Q: What does DFT-HSE06 give for a vacant Si site next to a Zr-on-Si substitution in alpha-quartz SiO₂ (charge -1, spin 1/2, about C1 symmetry, nucleus: O with 2 Si at 1.61 to 1.62 Å, 2.72 Å from the atom with the most spin)?
A: The principal ¹⁷O hyperfine value (smallest in size) is -2.87 MHz, the principal ¹⁷O hyperfine value (middle in size) is -2.90 MHz, the principal ¹⁷O hyperfine value (largest in size) is -8.46 MHz and the core-polarization part of the isotropic ¹⁷O hyperfine coupling is 1.16 MHz.